{"formula": "NaLaTe2", "sg": "R-3m", "xc": "DFT (r2SCAN)", "length of lattice vector a [angstrom]": 4.644, "c [angstrom]": 22.43, "density [g/cm³]": 4.958, "average nearest-neighbor distance ⟨dNN⟩ [angstrom]": 3.254}
{"formula": "Cu3Sc3SiSe8", "sg": "P-4", "case": "-1.2% biaxial strain in the (001) plane", "xc": "hybrid DFT (HSE06)", "length of lattice vector a [angstrom]": 5.741, "c [angstrom]": 11.33, "density [g/cm³]": 4.380, "average nearest-neighbor distance ⟨dNN⟩ [angstrom]": 2.426, "minimum first-shell coordination distance d_min of Cu [angstrom]": 2.453, "maximum distance from Cu to its first-shell neighbors [angstrom]": 2.485}
{"formula": "TaNbNi", "sg": "P4/nmm", "xc": "DFT (PBEsol)", "length of lattice vector a [angstrom]": 3.193, "c [angstrom]": 8.938, "density [g/cm³]": 12.12, "average nearest-neighbor distance ⟨dNN⟩ [angstrom]": 2.651, "average distance from Ni to its 14 nearest neighbors [angstrom]": 2.801}
{"formula": "rhombohedral Cs2PbSe2O8", "sg": "#166", "xc": "DFT (r2SCAN)", "length of lattice vector a [angstrom]": 5.896, "c [angstrom]": 23.30, "density [g/cm³]": 5.392, "average nearest-neighbor distance ⟨dNN⟩ [angstrom]": 1.911, "average distance from Se to its 4 nearest neighbors [angstrom]": 1.652}